First-principles data

According to vdW-DF2, a neutral Mo vacancy (site 3 of 4) in Mo4S2SeTe5 [P3m1] (36-atom cell, from the pure elements) (remark: doubtful: it includes the strain energy of another functional's geometry) has a defect formation enthalpy ΔH$_{f}$ of 2.65 eV.